First-principles data

With r2SCAN+rVV10, we obtain for a vacuum-separated HfO2 (101) slab containing 8 cation planes and constructed from the non-centrosymmetric orthorhombic structure (space group Pca2_1) (polar axis c, at +3% biaxial strain, with 1 × (OH⁻ added on the positive face and H⁺ added on the negative face) per 39 Å² cell) (remark: not checked against measurements) an in-plane normal stress of the equally strained bulk along the 5.17 Å lattice vector (positive in tension) of 12.45 GPa, an in-plane normal stress of the equally strained bulk transverse to the 5.17 Å lattice vector (positive in tension) of 8.34 GPa, an absolute value of the bulk shear stress τxy at the film's strain (x along the 5.17 Å lattice vector, z along the film normal) of 0.04 GPa, a surface stress fxx (x along the 5.17 Å cell edge, tensile > 0) of -2.51 N/m, a tension-positive surface stress at right angles to the cell's 5.17 Å side of 2.44 N/m and an absolute value of the shear surface stress τxy with x parallel to the 5.17 Å lattice vector of 0.59 N/m.